Computed values

Compound; Space group; System; Functional; Remark; Transverse Lorentz-force magnetoresistance Δρ/ρ (mean over three axes, B × MFP = 100 T nm) [%]; Transverse Lorentz-force magnetoresistance Δρ/ρ (mean over three axes, B × MFP = 1000 T nm) [%]; Longitudinal orbital magnetoresistance Δρ/ρ at Bℓ = 100 T nm, averaged over three axes [%]; Longitudinal orbital magnetoresistance Δρ/ρ at Bℓ = 1000 T nm, averaged over three axes [%]
CaPdIn; Pnma, No. 62; structure optimized with r2SCAN, axes chosen so that c > a > b; HSE06 + Boltzmann transport with a constant mean free path; not checked against measurements; 3.3; 65; 1.6; 24